Calculated properties

When a surface O atom (bonded to 3 Al; accepting an H bond from O; 2.9 Å below the adsorbate-free surface's top heavy atom) beside intact adsorbed Al(NMe2)3 on amorphous Al2O3 with 7.2 OH groups/nm² (areal coverage of 0.90 per square nanometer) is calculated with r²SCAN ΔSCF on r²SCAN+rVV10 geometries (remark: its lab check passed, but had no case like this; one small patch, and a learned potential made the glass; the surface is metastable, as it has a lower form; at best metastable, as a reacted form is lower; a bond of the surface opens), the O 1s XPS binding energy referred to the vacuum level of the surface before adsorption and calibrated to a single measured peak is 536.18 eV, the XPS chemical shift of O 1s from the substrate component is 0.14 eV, the initial-state contribution to the O 1s core-level shift relative to the substrate peak is 0.13 eV and the core-hole screening contribution to the O 1s BE shift relative to the substrate signal is 0.01 eV. We ran DD-r²SCAN on interstitial N in InGaZnO4 (P2/m) (with its cations ordered, net spin 0 μB at charge +3 and 1 μB at charge +2) (remark: an unsure charge correction; such values missed their lab check) and found that its vertical luminescence energy for conduction-band electron capture, initial defect charge +3 is 1.18 eV and its vertical photoionization energy for hole emission from charge state +3 is 2.91 eV. We ran LDA on (Al, F) co-doped rutile TiO2 with 1 Al replacing Ti and 1 F replacing O in 8 formula units (most energetically favorable configuration examined, (101) film epitaxially constrained to the SnO2 lattice, symmetry P1, ideal rutile parent-cell axes) (remark: the same calculation in r2SCAN+rVV10 missed its lab check; for one orientation of the dopants; the cell is polar, so this may be a frozen ferroelectric's response; r2SCAN+rVV10 missed a lab check of how strain shifts anatase's soft mode; undoped rutile TiO2 comes out much too soft) and found that its polar soft-mode frequency ω_SM along a is 177 1/cm, its ω_soft (E ∥ b) is 161 1/cm, its frequency of the c-polarised soft phonon is 89 1/cm, its soft-mode dielectric strength normalised to the sum over all polar phonons (E ∥ a) is 0.31, its Δε_soft/ε_ion along b is 0.17 and its Δε_soft/ε_ion along c is 0.29. When Cl on O's site in amorphous In-Ga-Zn oxide (In:Ga:Zn = 5:1:6) (at an O site originally bonded to Zn at 1.91 Å, Zn at 1.93 Å, Zn at 1.94 Å, Zn at 1.98 Å) is calculated with HISS (remark: a learned potential made the glass; not checked against measurements; one site in one model), the transition level ε(+/-) measured down from the CBM is -0.25 eV. We ran PBEsol + Landauer transport on the (11-24)[1-100] symmetric tilt GB in hcp Zr (remark: the same calculation in r2SCAN missed its lab check; a lower structure may exist; may depend on the cell's size; the boundary changed form in its last relaxation) and found that its specific resistance is 4.69 fΩ m², its ⟨R⟩, average electron reflection probability is 73.7 % and its Landauer conductance divided by cross-sectional area is 0.1569 ×10¹⁵ S/m². When the reaction Cl* + SiMe3(NMe2) → NMe2* + SiMe3Cl (SiMe3(NMe2) = (dimethylamino)trimethylsilane) on (101) surface of α-cristobalite SiO2 with an areal chlorine density of 4.9 nm⁻² (1.63 nm² periodic slab model) is calculated with rev-vdW-DF2//r²SCAN+rVV10 (remark: r2SCAN+rVV10 missed its lab check on barriers), the surface reaction barrier starting from the adsorbed state is 1.63 eV and the ΔE‡ relative to the separated reactants is 1.25 eV. When the gas-phase ion-pair formation e⁻ + GaBr3(SMe2) → GaBr2(SMe2)⁺ + Br⁻ + e⁻ is calculated with r²SCAN-D4//ωB97X-D3(BJ) (remark: not checked against measurements), the 0 K thermochemical threshold energy is 6.83 eV. When t-phase ZrO2 (space group P42/nmc) (in-plane lattice fixed to the polar phase's (001) plane at -3% biaxial strain, most stable orientation of this phase) is calculated with r2SCAN (remark: the same calculation in r2SCAN+rVV10 missed its lab check), the mean strain-clamped static permittivity, electronic plus ionic is 44.0, the through-thickness static dielectric constant κ at constant strain, for a film with its fourfold axis along the normal is 17.6, the smallest principal static relative permittivity, strain-clamped is 17.6, the intermediate principal static dielectric constant (strain-clamped) is 50.6 and the largest principal static ε_r at constant strain is 63.8. When Ta4 cluster adsorbed on the bare TiN(111) surface with Ti termination (most stable 3D or vertical isomer) is calculated with PBEsol (remark: includes a change of the slab's own moment; the slab's magnetism may be an artefact), the minimum Ta-Ta interatomic distance in the cluster is 2.51 Å, the nearest-neighbor distance to a surface Ti atom is 2.55 Å, the total Bader charge of the cluster is -1.25 e, the net Hirshfeld spin moment of the cluster is 0.0 μ_B and the E_adh (vs. isolated cluster at its as-adsorbed geometry, positive if bound) is 11.53 eV. We ran r²SCAN+rVV10 on the etch step (*Ge)2(*SiF)GeF + F(g) → (*Ge)2GeF2 + *SiF• (F• breaking the Ge-Si dimer bond, from the Ge side) on Si0.5Ge0.5(100) (2×1) reconstruction with one F on each atom of the dimers (in-plane supercell area: 1.22 nm2) (remark: not checked against measurements; one random arrangement of the alloy) and found that its ΔE from the separated reactants to the product is -3.27 eV. When a hafnium substitutional on molybdenum in 2H-molybdenum disulfide (No. 194) is calculated with r²SCAN+rVV10 with HSE06 band edges, the highest stable charge state is 0.00 e and the lowest stable defect charge state is -2 e. When the gas-phase reaction Te(NEtMe)2 → TeH(NEtMe) + MeN=CHMe is calculated with ωB97M(2)//PBE0-D3(BJ) (remark: not checked against measurements), the heat of reaction at 298 K (ΔH, negative if exothermic) is 52.7 kJ mol⁻¹. When LuAl intermetallic (No. 57) (relaxed using the r2SCAN functional, c the shortest axis and b the longest) is calculated with PBEsol, the specific Sharvin conductance, (001) plane is 0.460 ×10¹⁵ S/m², the specific Sharvin conductance, (100) plane is 0.288 ×10¹⁵ S/m², the specific Sharvin conductance, (010) plane is 0.303 ×10¹⁵ S/m², the specific Sharvin conductance, (110) plane is 0.304 ×10¹⁵ S/m², the specific Sharvin conductance, (101) plane is 0.392 ×10¹⁵ S/m² and the specific Sharvin conductance, (011) plane is 0.429 ×10¹⁵ S/m². We ran r²SCAN-D4//ωB97X-D3(BJ) on the product complex of the gas-phase silylation Rh(CH2CHCH2)3 + SiHCl3 → Rh(CH2CHCH2)2(SiCl3) + CH3CHCH2 (singlet) (remark: not checked against measurements) and found that its relative enthalpy at 298 K (vs. separated reactants) is -115.6 kJ mol⁻¹. When CH3N* on Hf/N-terminated HfN(100) is calculated with rev-vdW-DF2 (remark: the program warned about an electronic state), the total net Bader charge summed over the adsorbate atoms is -0.98 e, the work-function difference between the surface with and without the adsorbate, one adsorbate per 1.03 nm² is 0.48 eV and the harmonic ν_max of the adsorbate is 2855 1/cm. When the reaction Hf(NMe2)4 → C8H23HfN4* + H* (by C-H scission; Hf(NMe2)4 = tetrakis(dimethylamido)hafnium) at a full inhibitor layer of (dimethylamino)trimethylsilane (bound by SiMe3(NMe2) → SiC5H14N* + ½ H2; 1.8 per nm²) on clean Pt(111) (1.67 nm² periodic slab model) is calculated with optB88-vdW//r²SCAN+rVV10 (remark: not checked against measurements; from a constrained structure, not a true saddle), the ΔE‡ relative to the separated reactants is -0.10 eV, the surface reaction barrier starting from the adsorbed state is 0.85 eV and the change in transition-state energy due to the inhibitor (inhibited − uninhibited, most favorable site on each) is 2.81 eV. When CH2NH2* → CHNH2* + H* on the Si-terminated TaSi2(10-12) surface is calculated with r²SCAN+rVV10//rev-vdW-DF2 (remark: the same calculation in rev-vdW-DF2 missed its lab check), the intrinsic activation energy of the surface step, from the adsorbed reactant is 1.28 eV. We ran PBEsol on Nd-doped polar orthorhombic ZrO2 (Pca2₁) with Nd on 6.25% of cation sites and charge-compensating vacancies on 1.56% of O sites ((001) film, in-plane biaxial strain +2%, a single quasi-random Zr30Nd2O63 configuration) (remark: not checked against measurements) and found that its cell parameter a is 5.385 Å, its lattice constant b is 5.175 Å and its lattice parameter c is 5.048 Å. When the gas-phase dissociation Ir(C2H4) → Ir + C2H4 is calculated with CCSD(T)//ωB97X-D3(BJ) (remark: not checked against measurements; includes a large, rough spin-orbit shift), the bond dissociation energy at 0 K is 2.03 eV. When the gas-phase reaction Rh(acnac)3 → Rh(acnac)2 + acnac (acnac: 4-methylamino-3-penten-2-onato) is calculated with ωB97M(2)//PBE0-D3(BJ) (remark: not checked against measurements), the ΔH_diss(298 K) of the bond is 309.6 kJ mol⁻¹. When AlHBr adsorbed on the (110) facet of Al3Ti with Al as the terminating layer is calculated with r²SCAN+rVV10//rev-vdW-DF2 (remark: the same calculation in rev-vdW-DF2 missed its lab check), the ΔE_form with Al(s) and HBr(g) as reference states is -2.06 eV. When an ordered monolayer of the alkyne C20H38 (R-C≡CH → RCC* + ½ H2, R = octadecyl) on bare Au(111) (4.58 molecules per nm², 1 per cell) is calculated with r²SCAN+rVV10 on rev-vdW-DF2 geometries (remark: not checked against measurements; without the herringbone reconstruction), the SAM formation energy per molecule vs the unfunctionalized surface and gas-phase precursor (negative if exothermic) is -1.38 eV and the WF of the uncoated surface is 5.25 eV. We ran transition-state theory on ωB97M-V//r²SCAN+rVV10 on the reaction O-H* + SiMe3(OMe) → O-SiMe3* + MeOH (SiMe3(OMe) = methoxytrimethylsilane) on amorphous HfO2 with 6.7 OH/nm² (1.19 nm² surface unit cell, gas-phase pressure of 10 Pa) (remark: r2SCAN+rVV10 missed its lab check on sticking probabilities; one patch of a glass that a learned potential made) and found that its log10 of the site-normalised net rate (s⁻¹) at 150 °C, parallel reactions not considered is -1.6, its log10 of the site-normalised net rate (s⁻¹) at 250 °C, parallel reactions not considered is -1.0, its log10 of the site-normalised net rate (s⁻¹) at 350 °C, parallel reactions not considered is -1.3 and its log10 of the site-normalised net rate (s⁻¹) at 450 °C, parallel reactions not considered is -1.5. We ran ωB97X-D3(BJ) on gaseous SiMe2(NC4H8) (name: dimethyl(pyrrolidino)silicon) and found that its zero-point vibrational energy is 5.296 eV. We ran ωB97X-D3(BJ) on the SiH2Cl + SiCl4 abstraction channel of the gas-phase SiH2Cl2 + SiCl3 reaction and found that its entropy of reaction at 298 K and 1 bar is -13.1 J/(mol K) and its zero-point energy correction to the reaction enthalpy is -4.4 kJ mol⁻¹. In experiments on Ni2Si (Pnma), the work function is 4.9 eV. When the dinickel silicide (1 0 2) surface (No. 62) (outer planes as cut: Ni2/Ni2/Ni/Ni at depths of 0.0/0.3/0.8/1.2 Å, axes: 5.0 × 3.7 × 7.0 Å) is calculated with r²SCAN+rVV10//rev-vdW-DF2 (remark: not checked against measurements), the E_vac − E_F is 4.9 eV. When interstitial O near the interface of amorphous SiO2 on amorphous InGaZnO4 (1.6 Å into the amorphous SiO2 from interface 2, bonded to 2 O at charge +2, bonded to 2 Si at charge -2) is calculated with HISS (remark: one site in one model; the defect moves or rebonds away from this site; not converged with the cell's size; the same calculation in HSE06 missed its lab check), the U_eff = E(q+1) + E(q−1) − 2E(q) at q = -1 is -0.84 eV. When the gas-phase dissociative electron attachment e⁻ + InMeCl → InMe + Cl⁻ is calculated with B2GP-PLYP-D3(BJ)//ωB97X-D3(BJ) (remark: not checked against measurements), the 0 K thermochemical threshold energy is -0.80 eV. When the gas-phase unimolecular decomposition of the Ir(CO)2 cation to the Ir(CO) cation and neutral CO is calculated with ωB97M-V//ωB97X-D3(BJ) (remark: not checked against measurements; a ground state's spin is unsure; the ion may have a lower form), the dissociation energy at 0 K is 1.90 eV. When a Mo atom (in ClMoO2; bonded to 2 O and Cl, and to 2 N of the surface) of the adsorbed product of the step N-H* + MoO2Cl2 → N-MoO2Cl* + HCl on GaN(10-10), with one NH2 on each top Ga and one H on each top N (coverage 1.01 per nm²) is calculated with r²SCAN ΔSCF on r²SCAN+rVV10 geometries (remark: its lab check passed, but had no case like this; its calibration, in a metal, may not carry over; the product may have lower forms; less sure, as electrons probably drifted into a level that the hole pulls down; functionals disagree widely; less sure for a transition metal in a compound), the Mo 3d5/2 XPS binding energy referred to the vacuum level of the surface before adsorption and calibrated to a single measured peak is 235.78 eV. When e + Te(CF3) → CF3+ + Te- + e (ion-pair production, gas phase) is calculated with CCSD(T)//ωB97X-D3(BJ) (remark: not checked against measurements), the 0 K thermochemical threshold energy is 9.27 eV. We ran r²SCAN + T-matrix and Boltzmann transport on interstitial Si in zinc-blende GaAs (F-43m) (charge +2, no free-carrier scattering, 1e20 defects/cm³, 300 K, relaxation-time approximation) (remark: this method missed its lab check on dopants that give free carriers; the defect's scattering is probably a little low) and found that its frequency below which phonons carry 50% of the heat is 1.4 THz and its phonon mean free path at 50% cumulative thermal conductivity is 350 nm.